Simulation summary

- freestanding ZrO₂ membrane with (011) faces and 4 cation layers, derived from the polar oIII polymorph (Pca2_1), polar axis ∥ c, 1×2 cell (76 Å²), 1 O²⁻ per cell adsorbed on the (+) face and as many removed from the (−) face, signs from as-cut P: HSE06 on r2SCAN+rVV10 geometries (remark: not checked against measurements; the film left that phase as it relaxed, and what it became depends on the search) slab energy in excess of the bulk crystal divided by the total area of both surfaces 1.299 J m-2, energy with respect to the bulk monoclinic (P21/c) phase 829.8 meV per cation, vacuum-level shift on going from the negatively to the positively polarised face 0.78 eV
- freestanding HfO₂ membrane with (101) faces and 8 cation layers, derived from the polar oIII polymorph (Pca2_1), bulk P along [001], H₂O surface density of 3 per 36 Å² on each of the two faces: r2SCAN on r2SCAN+rVV10 geometries (remark: not checked against measurements; includes the effect of the field from its faces' net charge; it may have no barrier to the lower form; only metastable) surface excess energy per unit area relative to the parent crystal and gaseous H₂O at 0 K, averaged over both sides 0.153 J m-2, E − E_ref (ref.: bulk monoclinic P21/c with isolated H₂O at 0 K) 105.2 meV per cation